Task: estimate the DFT-r2SCAN result for La3AuAl3Sn2 in P-62m.
Answer: density of states at the Fermi energy including spin-orbit interaction 0.48 per eV per atom

Task: estimate the DFT-r2SCAN result for CaLaPt2Zn4 in Amm2, orthorhombic.
Answer: density of states at the Fermi energy including spin-orbit interaction 0.47 per eV per atom and SOC-corrected cohesive energy 3.45 eV per atom

Task: estimate the DFT-r2SCAN result for Pd5Te in C2/m, monoclinic.
Answer: density of states at the Fermi energy including spin-orbit interaction 0.53 per eV per atom

Task: estimate the r2SCAN+rVV10 result for Tl5Rh2Cl12 in C2/m, monoclinic.
Answer: density of states at the Fermi energy including spin-orbit interaction 0.11 per eV per atom

Task: estimate the DFT-r2SCAN result for ordered Hf0.5Zr0.5Pt3 in P6_3/mmc, hexagonal.
Answer: density of states at the Fermi energy including spin-orbit interaction 0.10 per eV per atom and SOC-corrected cohesive energy 6.41 eV per atom

Task: estimate the DFT-r2SCAN result for SrPtCu4 in P-6m2, hexagonal.
Answer: density of states at the Fermi energy including spin-orbit interaction 0.26 per eV per atom

Task: estimate the DFT-r2SCAN result for NiIr3Sb8 in P2/m, monoclinic.
Answer: density of states at the Fermi energy including spin-orbit interaction 0.30 per eV per atom

Task: estimate the r2SCAN+U result for Sr4CmTi5O15 in C2/m, monoclinic.
Answer: density of states at the Fermi energy including spin-orbit interaction 0.15 per eV per atom